We ran HSE06-D3(BJ)//r2SCAN+rVV10 with a ωB97M-V cluster correction on the reaction O-SiI3* + H2O → O-SiI2(OH)* + HI (co-reactant's ligand exchange; following O-H* + SiI4 → O-SiI3* + HI; the grafted Si is bonded to one O of the surface) on low-cristobalite SiO2(101) carrying 4.9 single (Q³) SiOH groups per 100 Å² (1.63 nm² cell) (remark: not checked against measurements) and found that its adsorption energy prior to reaction (negative values indicate binding) is -0.72 eV, its overall reaction energy ΔE (isolated reactants → isolated products) is -0.41 eV, its reaction energy from isolated reactants to adsorbed products (before desorption) is -0.94 eV and its desorption energy E_des of the gaseous product is 0.52 eV.
When the etch step Cl2(g) → Cl (on the site's neighbour Si) + Cl (on the site's own Si), with the surface's Si-Si parted (the first reaction of Cl2 near the Si-Si back bond of (*O)(*Si)(*SiCl)SiCl; O inserted in one of its back bonds) on chlorine-passivated Si(100)-2×1 surface with one chlorine atom on each dimer atom (1.18 nm² cell) is calculated with rev-vdW-DF2//r2SCAN+rVV10 (remark: not checked against measurements), the pre-reaction adsorption energy (negative = favorable) is -0.21 eV and the ΔE (separated reactants → product) is -2.20 eV.
We ran rev-vdW-DF2//r2SCAN+rVV10 on the etch step (*Ge)3GeBr + HF(g) → (*Ge)2GeBrF + *GeH (HF breaking the Ge-Ge back bond) on Br-terminated Ge(111) (one Br per surface Ge atom) (1.25 nm² cell) (remark: not checked against measurements) and found that its pre-reaction adsorption energy (negative = favorable) is -0.17 eV and its ΔE_r for the best of the sites examined (separated reactants to product) is 1.16 eV.
When the etch step (*N)SiF3 + H(g) → *N• + SiHF3(g) (H• breaking the last Si-N back bond, from the Si side; once the site has reacted with 2 HF) on amorphous Si3N4 terminated with 4.3 F atoms and 4.3 NH groups per nm² (at a site with one Si that starts bonded to F at 1.57, F at 1.58, F at 1.58 and N at 1.67 Å, whose 1.67 Å bond breaks, 1.16 nm² cell) is calculated with rev-vdW-DF2//r2SCAN+rVV10 (remark: not checked against measurements; one patch of a glass that a learned potential made; one site of one small amorphous model; the surface is metastable, as it has a lower form), the pre-reaction adsorption energy (negative = favorable) is -0.10 eV.